DFT results

r2SCAN+rVV10 gives BaCd2Sb2 (space group P-3m1) a highest zero-field quadrupole resonance frequency of the Sb nuclei of 18.4 MHz.

r2SCAN+rVV10 predicts that orthorhombic BaSn2S5 (barium tin sulfide) (space group Pccn, No. 56) has a bulk modulus B of 40 GPa.

r2SCAN+rVV10 predicts that tetragonal Sr2Ca4Sb3F2 (space group I4/mmm, No. 139) has an ε″ (interband, 0.5 eV) of 8.0, an ε″ (interband, 0.75 eV) of 3.1, an ε″ (interband, 1 eV) of 3.4, an ε″ (interband, 1.25 eV) of 3.7, an ε″ (interband, 1.5 eV) of 2.3 and an ε″ (interband, 2 eV) of 1.0.

r2SCAN predicts that monoclinic Bi2CuRuO6 (bismuth copper ruthenium oxide) (space group P21/c, No. 14) (remark: elastically unstable) has a crystal density of 9.06 g cm⁻³.

r2SCAN gives tetragonal intermetallic La2Cu4GaAl3 (space group P-4m2, No. 115) a formation energy per atom of -0.41 eV atom⁻¹.

r2SCAN+rVV10 gives monoclinic Tl5Cd2Cl12 (thallium cadmium chloride) (space group C2/m, No. 12) a net spin moment μS from a spin-orbit calculation of 0.98 μB per formula unit.

r2SCAN predicts that Ba4PtO (space group Cmcm) has an average Bader charge of Ba of 0.80 e, an average Bader charge of Pt of -1.73 e and an average Bader charge of O of -1.49 e.

r2SCAN predicts that monoclinic K2PuO3 (potassium plutonium oxide) (space group C2/m, No. 12) has a magnitude of the spin contribution to the plutonium magnetic moment in the presence of SOC of 3.45 μ_B and a net spin moment μS from a spin-orbit calculation of 3.86 μB per formula unit.